DFT results

Crystal & System & Functional & Remark & Electron barrier height for polarization directed away from the interface [eV] & Electron injection barrier at the electrode to which the polarization points [eV] & Schottky barrier for holes Φ_Bp (P away from the contact) [eV] & p-type Schottky barrier with polarisation pointing towards the interface [eV] \\
\hline
ferroelectric o-phase (Pca21) ZrO2 (001) layer between two grounded Ti-terminated TiN (111) contacts & NaCl-type TiN strained onto a film of 8 cation planes, sharp-interface monodomain model, polarization relative to the cubic CaF₂-type structure & r2SCAN+rVV10 & the same calculation in HSE06 missed its lab check; a band edge is near the Fermi level in r2SCAN+rVV10, so carriers may spill into the film & 0.85 & 0.23 & 3.59 & 4.21 \\
(001)-oriented SrMoO3/P4mm-BaTiO3/SrMoO3 heterostructure with MoO2-terminated electrodes under short-circuit boundary conditions & 17 cation-containing layers, BaO facing the electrodes, cubic SrMoO3 perovskite strained into registry with the film, atomically abrupt, monodomain & RPBE on r2SCAN+rVV10 geometries & the same calculation in HSE06 missed its lab check; carriers spilled into the film in r2SCAN+rVV10, so barriers and fields reflect a pinned band edge, not the interface & 0.19 & -0.33 & 1.70 & 2.22 \\
a shorted capacitor of tetragonal (P4mm) BaTiO3 (001) between RuO2-ended SrRuO3(001) electrodes & 17 cation planes thick, ending in BaO, at -1% biaxial strain, cubic perovskite SrRuO3 strained to fit the film, abrupt single-domain model & TASK on r2SCAN+rVV10 geometries & the same calculation in HSE06 missed its lab check; sensitive to spin; a band edge is near the Fermi level in r2SCAN+rVV10, so carriers may spill into the film & 1.39 & 0.30 & 1.24 & 2.33 \\
ferroelectric o-phase (Pca21) Hf0.5Zr0.5O2 (001) layer between two grounded Mo (110) contacts & 8 cation planes, ordered cation sublattice, film's in-plane lattice imposed on bcc Mo, abrupt monodomain model, top interface with Al on all outermost cation sites and a deficit of 1/2 O per such site, P (from cubic fluorite) pointing away from the bottom interface & r2SCAN+rVV10 & the same calculation in HSE06 missed its lab check & 1.55 & 0.94 & 3.04 & 3.64 \\
ferroelectric o-phase (Pca21) Hf0.5Zr0.5O2 (001) layer between two grounded W (110) contacts & 8 cation planes thick, ordered alloy, bcc W strained to fit the film, abrupt single-domain model, polarization counted from cubic fluorite, with Nb in place of all the outermost cations and 1/2 O added for each outermost cation at its top interface, polarized toward the top interface & HSE06 band edges on the r2SCAN+rVV10 line-up & this method missed its lab check & 1.98 & 1.95 & 3.78 & 3.82 \\
ferroelectric o-phase (Pca21) Hf0.5Zr0.5O2 (001) layer between two grounded Ta-terminated TaN (111) contacts & single-domain ordered-alloy slab with 6 cation planes, rock-salt-structured TaN strained to match it, abrupt contacts, P = 0 for cubic fluorite & RPBE on r2SCAN+rVV10 geometries & the same calculation in HSE06 missed its lab check; the film is so thin that its interfaces distort its middle; an electrode reconstructed & 0.93 & 1.48 & 3.29 & 2.73 \\
ferroelectric o-phase (Pca21) ZrO2 (001) layer between two grounded V (110) contacts & 8-cation-layer film, bcc-V strained to the film lattice, abrupt monodomain model, polarization referenced to the cubic fluorite phase & PBEsol with a finer k-mesh on r2SCAN+rVV10 geometries & the same calculation in HSE06 missed its lab check; a band edge is near the Fermi level in r2SCAN+rVV10, so carriers may spill into the film & 0.73 & 0.23 & 3.12 & 3.62 \\
short-circuited Pt(111)/wurtzite Al0.67Sc0.33N(0001)/Pt(111) capacitor & 8 cation planes thick, ordered alloy with zigzag chains of the rarer cation, fcc Pt strained to fit the film, abrupt single-domain model, with 2/3 N added for each outermost cation at its top interface, polarized away from the top interface & LDA on r2SCAN+rVV10 geometries & the same calculation in HSE06 missed its lab check; an electrode reconstructed & 1.94 & 1.75 & 0.79 & 0.98 \\
short-circuited VN(001)/BaTiO3(001)/VN(001) heterostructure with BaTiO3 in the tetragonal P4mm phase & 17 cation planes thick, ending in TiO2, rock-salt VN strained to fit the film, abrupt single-domain model & spin-polarized r2SCAN+rVV10 on geometries relaxed without spin & the same calculation in HSE06 missed its lab check; carriers spilled into the film in r2SCAN+rVV10, so barriers and fields reflect a pinned band edge, not the interface & -0.10 & -0.21 & 2.32 & 2.43 \\
wurtzite-phase AlN (0001) layer between two grounded Hf-terminated HfN (111) contacts & t_FE = 8 cation layers, HfN (rock salt) strained to the FE, abrupt interfaces, single domain & r2SCAN+rVV10 & the same calculation in HSE06 missed its lab check & 0.65 & 2.29 & 4.31 & 2.67 \\
short-circuited capacitor of tetragonal P4mm BaTiO3(001) with Co-terminated CoAl(001) electrodes & 16 cation planes thick, ending in TiO2 below and BaO above, CsCl-type CoAl strained to fit the film, abrupt single-domain model, polarized toward the top interface & spin-polarized r2SCAN+rVV10 on geometries relaxed without spin & the same calculation in HSE06 missed its lab check; carriers spilled into the film in r2SCAN+rVV10, so barriers and fields reflect a pinned band edge, not the interface & 0.47 & -0.20 & 1.73 & 2.40 \\
short-circuited Pt/PbTiO3/Pt heterostructure (tetragonal P4mm film, all layers (001)-oriented) & 9 cation planes thick, ending in TiO2, fcc Pt strained to fit the film, abrupt single-domain model & TASK on r2SCAN+rVV10 geometries & the same calculation in HSE06 missed its lab check; the film is so thin that its interfaces distort its middle; a band edge is near the Fermi level in r2SCAN+rVV10, so carriers may spill into the film & 0.94 & 0.24 & 1.56 & 2.27 \\
short-circuited W(110)/wurtzite Al0.75Sc0.25N(0001)/W(110) capacitor & monodomain layer 8 cation planes thick, lower-fraction cation ordered into zigzag chains, abrupt junctions, bcc W strained to be commensurate with the layer & r2SCAN+rVV10 & the same calculation in HSE06 missed its lab check; the electrode is strained by up to 6.7% & 1.40 & 2.30 & 2.82 & 1.92 \\
short-circuited Pd(111)/wurtzite GaN(0001)/Pd(111) capacitor & 8 cation planes in the film, lattice mismatch taken up by straining the fcc palladium, sharp-interface monodomain model & RPBE on r2SCAN+rVV10 geometries & the same calculation in HSE06 missed its lab check; in GaN, electron barriers came out too high and hole barriers too low & 1.31 & 1.09 & 0.72 & 0.94 \\
(001)-oriented SrRuO3/P4mm-PbTiO3/SrRuO3 heterostructure with RuO2-terminated electrodes under short-circuit boundary conditions & 17 cation planes thick, ending in PbO, cubic perovskite SrRuO3 strained to fit the film, abrupt single-domain model, with Sr in place of all the outermost cations at its top interface, polarized away from the top interface & PBEsol on r2SCAN+rVV10 geometries & the same calculation in HSE06 missed its lab check; sensitive to spin; a band edge is near the Fermi level in r2SCAN+rVV10, so carriers may spill into the film & 1.30 & -0.01 & 0.30 & 1.61 \\
a shorted capacitor of polar (Pca21) ZrO2 (001) between V-ended VN(111) electrodes & 8 cation planes thick, rock-salt VN strained to fit the film, abrupt single-domain model, polarization counted from cubic fluorite & spin-polarized r2SCAN+rVV10 on geometries relaxed without spin & the same calculation in HSE06 missed its lab check; the electrode is strained by up to 5.0% & 1.15 & 1.38 & 3.27 & 3.04 \\